DFT results

Compound & Space group & Case & Functional & Volume [Å³ per atom] \\
\hline
CFN & Pmmn & - & r²SCAN+D3(BJ) & 17.0 \\
ordered In$_{0.25}$Al$_{0.75}$P$_{0.75}$Sb$_{0.25}$ & Pmm2 & +1% strain applied along the [001] axis & PBEsol & 23.7 \\
La$_{2}$Mn$_{4}$RhB$_{4}$ & Fmmm & - & PBEsol & 12.9 \\
Hg$_{3}$Zn$_{3}$SeTe$_{5}$ & P3m1 & - & PBEsol & 30.2 \\